First-principles data

Task: estimate the r2SCAN+rVV10 result for an M-phase (P21/c) ZrO2 (111) film with 6 layers of metal ions and vacuum on both sides (bare, 1 Ge substituting Zr per 49 Å² of cell area, dopants in the subsurface cation layer) (remark: not checked against measurements).
Answer: mean doping-induced bond-vector change in cation layer 1 from the dopant-side face 0.17 Å, mean doping-induced bond-vector change in cation layer 2 from the dopant-side face 0.23 Å, mean doping-induced bond-vector change in cation layer 3 from the dopant-side face 0.10 Å, mean doping-induced bond-vector change in cation layer 4 from the dopant-side face 0.04 Å, mean doping-induced bond-vector change in cation layer 5 from the dopant-side face 0.02 Å and mean doping-induced bond-vector change in cation layer 6 from the dopant-side face 0.01 Å

Q: What does r2SCAN+rVV10 give for a vacuum-separated ZrO2 (100) slab containing 6 cation planes and constructed from the non-centrosymmetric orthorhombic structure (space group Pca2_1) (polar axis along c, 1×2 supercell, clean surfaces, 2 Sm substituting for Zr in the second cation layer, 1 O vacancy, both per 51 Å² supercell) (remark: not checked against measurements)?
A: The mean doping-induced bond-vector change in cation layer 1 from the dopant-side face is 0.42 Å, the mean doping-induced bond-vector change in cation layer 2 from the dopant-side face is 0.36 Å, the mean doping-induced bond-vector change in cation layer 3 from the dopant-side face is 0.14 Å, the mean doping-induced bond-vector change in cation layer 4 from the dopant-side face is 0.04 Å, the mean doping-induced bond-vector change in cation layer 5 from the dopant-side face is 0.02 Å and the mean doping-induced bond-vector change in cation layer 6 from the dopant-side face is 0.01 Å.

Task: estimate the r2SCAN+rVV10 result for an M-phase (P21/c) ZrO2 (-111) film with 6 layers of metal ions and vacuum on both sides (2 H2O per side, doping 2 Gd_Zr and 1 V_O per 44 Å² cell, dopants in the cation layer under the surface one) (remark: not checked against measurements).
Answer: mean doping-induced bond-vector change in cation layer 1 from the dopant-side face 0.49 Å, mean doping-induced bond-vector change in cation layer 2 from the dopant-side face 0.47 Å, mean doping-induced bond-vector change in cation layer 3 from the dopant-side face 0.20 Å, mean doping-induced bond-vector change in cation layer 4 from the dopant-side face 0.11 Å, mean doping-induced bond-vector change in cation layer 5 from the dopant-side face 0.06 Å and mean doping-induced bond-vector change in cation layer 6 from the dopant-side face 0.04 Å

Q: What does r2SCAN+rVV10 give for an M-phase (P21/c) Hf0.5Zr0.5O2 (-111) film with 6 layers of metal ions and vacuum on both sides (Hf and Zr in alternate planes, with 2 H2O taken up on each face, doped with 1 Si for Hf per 44 Å² cell, dopants in the outermost cation layer at the face with the higher vacuum level before doping) (remark: not checked against measurements; includes a lasting rearrangement of the host; sensitive to the arrangement of H)?
A: The mean change on doping in the bond vectors of cation layer 1, counted from the face with the higher vacuum level before doping is 0.52 Å, the mean change on doping in the bond vectors of cation layer 2, counted from the face with the higher vacuum level before doping is 0.06 Å, the mean change on doping in the bond vectors of cation layer 3, counted from the face with the higher vacuum level before doping is 0.02 Å, the mean change on doping in the bond vectors of cation layer 4, counted from the face with the higher vacuum level before doping is 0.01 Å, the mean change on doping in the bond vectors of cation layer 5, counted from the face with the higher vacuum level before doping is 0.01 Å and the mean change on doping in the bond vectors of cation layer 6, counted from the face with the higher vacuum level before doping is 0.01 Å.

Q: What does r2SCAN+rVV10 give for a vacuum-separated Hf0.5Zr0.5O2 (001) slab containing 6 cation planes and constructed from the non-centrosymmetric orthorhombic structure (space group Pca2_1) (polar c axis, alternate Hf and Zr layers, 1 × 2 in-plane cell, OH⁻/H⁺ passivation (2 of each, OH⁻ on the positive face, H⁺ on the negative face), 2 Dy-for-Hf substitution and 1 O vacancy per 53 Å² cell, dopants in the middle of the film) (remark: not checked against measurements; includes the doped film's leaving its phase; includes a move of the O vacancy to the surface)?
A: The mean doping-induced bond-vector change in cation layer 1 from the positive polar face is 0.34 Å, the mean doping-induced bond-vector change in cation layer 2 from the positive polar face is 0.43 Å, the mean doping-induced bond-vector change in cation layer 3 from the positive polar face is 0.52 Å, the mean doping-induced bond-vector change in cation layer 4 from the positive polar face is 0.60 Å, the mean doping-induced bond-vector change in cation layer 5 from the positive polar face is 0.70 Å and the mean doping-induced bond-vector change in cation layer 6 from the positive polar face is 0.80 Å.

Q: What does r2SCAN+rVV10 give for an M-phase (P21/c) ZrO2 (001) film with 6 layers of metal ions and vacuum on both sides (2x1 cell, bare film, La-doped at 2 Zr sites with 1 O vacancy, cell area 54 Å², dopants in the 2nd cation layer) (remark: not checked against measurements; includes a lasting rearrangement of the host)?
A: The mean doping-induced bond-vector change in cation layer 1 from the dopant-side face is 0.75 Å, the mean doping-induced bond-vector change in cation layer 2 from the dopant-side face is 0.52 Å, the mean doping-induced bond-vector change in cation layer 3 from the dopant-side face is 0.11 Å, the mean doping-induced bond-vector change in cation layer 4 from the dopant-side face is 0.04 Å, the mean doping-induced bond-vector change in cation layer 5 from the dopant-side face is 0.01 Å and the mean doping-induced bond-vector change in cation layer 6 from the dopant-side face is 0.01 Å.